First-principles data

| crystal | space group | functional | remark | energy of formation [eV/atom] | experimental value |
|---|---|---|---|---|---|
| NbO7ScY2 | Cmcm | PBEsol | - | -3.33 | - |
| Pb2ZnSeTe2 | I4/mmm | PET-OMat-S (machine-learned potential) | - | -0.32 | - |
| C10H10AuN2S8 | P-1 | r²SCAN+D3(BJ) | - | -0.03 | - |
| cadmium metasilicate (CdSiO3) | R-3 | PBEsol | - | -2.11 | CdSiO3 (monoclinic, P21/c): formation enthalpy -1189 kJ/mol (298 K) |
| La3NiGa5 | P-62m | PBEsol | - | -0.60 | - |
| Si4Ti3Zr2 | P21/c | r2SCAN | - | -0.96 | - |
| Ba4O7Ru2S | C2/m | PBEsol | - | -1.92 | - |
| CaCo3NbTa | I4/mmm | PBEsol | - | -0.03 | - |
| Cs2ZnGeSe4 | P4/nbm | HSE06 | - | -0.90 | - |
| Au2In4Pd | R-3m | SCAN | doubtful: it includes the strain energy of another functional's geometry | -0.40 | - |
| Zr2N2O | I4/mmm | MS0 | - | -2.32 | - |
| In2Te3 | F-43m | HSE06+D3(BJ) | doubtful: it includes the strain energy of another functional's geometry | -0.29 | In2Te3 (cubic, F-43m): formation enthalpy -191 kJ/mol, or -0.396 eV/atom |
| Cu3Se2Te2V | R3m | LDA | doubtful: it includes the strain energy of another functional's geometry | -0.15 | - |
| C2HCl5 | P21/c | LDA | doubtful: it includes the strain energy of another functional's geometry | -0.33 | - |
| CHf4N | I41md | r²SCAN+rVV10 | - | -1.09 | - |
| LaNi3PtGa6 | Amm2 | HSE06 | - | -0.63 | - |